Within PBE+D3(BJ), MgCd3 (Pm-3m) is found to have a density of states within about 0.2 eV of the Fermi level of 0.369 states/eV per atom and a mean Fermi velocity of 11.86 10⁵ m/s.

HfWO4 (Cmmm, no. 65) was studied in DFT-PBEsol, where its density of states within about 0.2 eV of the Fermi level equals 0.713 states/eV per atom.